r²SCAN run on GaY4Zn3 [R-3m], neutral Zn vacancy (14-fold site), 32-atom supercell finished: density of states within about 0.4 eV of the Fermi level = 0.707 states/eV per atom
OFR2 run on BaCa3Pd8 [P3m1], La substituting for Ca (next to 4 Ca and 12 Pd), 1 in 9 finished: density of states within about 0.4 eV of the Fermi level = 0.404 states/eV per atom